Computed values

crystal & space group & system & method & remark & result \\
\hline
Ga5PAs4 & Cm & neutral P-on-Ga antisite (site 5 of 5), 30-atom cell & PBE & doubtful & net spin moment of the cell 0.222 μB; largest spin moment on one atom 0.028 μB \\
Mg5O6Zn & C2/m, no. 12 & N dopant on an O site (N_O) (next to 5 Mg and 1 Zn), 1 in every 12 substituted & PBEsol & - & net spin moment of the cell 1 μB; largest spin moment on one atom 0.602 μB \\
GeO8Sn3 & Cmmm, no. 65 & neutral vacancy on the Sn sublattice (V_Sn) (site 1 of 2), 24-atom simulation cell & r2SCAN & - & net spin moment of the cell 4 μB; largest spin moment on one atom 0.610 μB \\
MoWO6 & P4mm & neutral Mo vacancy, 32-atom cell & PBE & doubtful: the moment doesn't fit the electron count, so bands are partly filled on this k-mesh & net spin moment of the cell 0.939 μB; largest spin moment on one atom 0.144 μB \\
CdHgS2 & P3m1, no. 156 & P dopant on a S site (P_S) (next to 1 Cd and 3 Hg), 1 in every 18 substituted & PBEsol & doubtful & net spin moment of the cell 0.449 μB; largest spin moment on one atom 0.060 μB \\
wurtzite AlN & P63mc, no. 186 & Fe dopant on an Al site (Fe_Al), doped at 1 in 18, biaxially strained by -0.5% in the (0001) plane & PBEsol & doubtful & net spin moment of the cell 5.001 μB \\
BaO3Ti & Amm2, no. 38 & vanadium dopant on a Ti site, 1 in every 6 substituted & PBE & - & net spin moment of the cell 1 μB; largest spin moment on one atom 0.888 μB \\
Li4PbSe2I2 & P4/mmm & Sb substituting for Se, 12.5% Sb & AM05 & - & net spin moment of the cell 0.995 μB; largest spin moment on one atom 0.204 μB \\
anticotunnite Na2S & - & Cd dopant on a Na site (Cd_Na) (3-fold site), 1 in every 16 substituted & PBE & doubtful & net spin moment of the cell 0.259 μB; largest spin moment on one atom 0.099 μB \\
BiSbTe3 & - & Sn dopant on a Bi site (Sn_Bi) in a sheet, 1 in every 4 substituted & PBE & doubtful: the moment doesn't fit the electron count, so bands are partly filled on this k-mesh & net spin moment of the cell 0.777 μB; largest spin moment on one atom 0.098 μB \\
Hf2O8TiV & Cmm2, no. 35 & neutral vacancy on the O sublattice (v_O) (site 2 of 4), 24-atom simulation cell & PBE & - & net spin moment of the cell 4 μB; largest spin moment on one atom 1.586 μB \\
PdPtSe4 & P21/c, no. 14 & I dopant on a Se site (I_Se) (site 2 of 2), 1 in every 16 substituted & HSE06 & - & net spin moment of the cell 0.999 μB; largest spin moment on one atom 0.387 μB \\